Computed values

With transition-state theory on r2SCAN+rVV10, we obtain for the reaction O-H* + HfI4 → O-HfI3* + HI at a full inhibitor layer of acetic acid (bound by AcOH + OH* → C2H3O2* + H2O; 3.4 per nm²) on amorphous SiO2 with 4.1 OH per nm² (1.45 nm² cell, gas at 10 Pa) (remark: not checked against measurements; a higher saddle may lie on the way; an unconfirmed saddle; one patch of a glass that a learned potential made; the slab has a lower form; with estimated vibrations) an activation energy of the reaction from the adsorbed state, from the local Arrhenius slope at 250 °C of 0.73 eV, a log10 of the prefactor of the reaction from the adsorbed state in s⁻¹ at 250 °C of 13.1, a log10 of the first-order rate constant for reaction of the adsorbed species, in s⁻¹, at 250 °C of 6.1, a log10 k_r (reverse reaction, k_r in s⁻¹) at 250 °C of 9.2 and a log10 of the reaction probability per surface collision at 250 °C of 0.0.

With r2SCAN+rVV10//rev-vdW-DF2, we obtain for PtF5 (platinum fluoride) (P21/c, monoclinic) (remark: not checked against measurements; open d shells are described poorly without a U) a formation energy from the elements of -1.33 eV per atom.

With PBE0-D3(BJ)//ωB97X-D3(BJ), we obtain for gaseous TeMe(SH) (name: methyl(sulfanyl)tellurium) (remark: not checked against measurements) an IP_vert of 8.27 eV, an ionization energy (adiabatic) of 7.86 eV, an electron affinity (adiabatic) of 0.85 eV and a vertical photodetachment energy of the anion of 1.76 eV.

Calculations on a cluster of 4 Cu atoms on Mo(110) precovered with 0.5 ML of O at threefold sites in a (2×1) pattern (unreacted with the surface) with r2SCAN+rVV10 (remark: this method missed its lab check; a larger cell may hold a lower, longer shape) yield an energy of the heaped or upright form less the flat-lying form of 0.62 eV.

Calculations on As on Zr's site in HfZrO4 (P21) (an ordered alloy) with HSE06 yield a nearest-neighbour As–O distance, charge state +1 of 1.80 Å, a magnitude of the As displacement from its lattice site for defect charge +1 of 0.28 Å, a nearest-neighbour As–O distance, charge state -1 of 1.83 Å and a magnitude of the As displacement from its lattice site for defect charge -1 of 0.40 Å.

With optB88-vdW//rev-vdW-DF2, we obtain for the surface reaction CHCHCCHCH_ads → CHCHC_ads + C2H2_ads at the Al-terminated (001) surface of θ-CuAl2 (remark: the same calculation in rev-vdW-DF2 missed its lab check; a much lower path may exist) an activation energy from the adsorbed reactant of 1.47 eV.

Calculations on intergranular diffusion of O along the Σ5 (210)[001] symmetrical tilt boundary in fcc Rh with RPBE (remark: the same calculation in r2SCAN missed its lab check) yield a solute segregation energy from the preferred site in bulk rhodium (negative for binding) of -1.37 eV.

Calculations on the gas-phase reaction Ni(Me-amd)2 → Ni(CH3NC(CH3)NCH2) + HMe-amd (HMe-amd: N,N'-dimethylacetamidine, Me-amd: N,N'-dimethylacetamidinate) with r2SCAN+rVV10//PBE0-D3(BJ) (remark: not checked against measurements; a ground state's spin is unsure) yield a heat of reaction, ΔH, at 298 K of 274.2 kJ/mol.